DFT results

α-Ga2O3 in R-3c, interstitial Zn, charge +2 by r2SCAN => radial distance R of the 6 nearest O atoms from Zn 2.05 angstrom, stretching force constant between zinc and each of its 6 nearest oxygen atoms 4.4 eV/Å², radial distance R of the 2 nearest Ga atoms from Zn 2.34 angstrom, stretching force constant between zinc and each of its 2 nearest gallium atoms 8.7 eV/Å²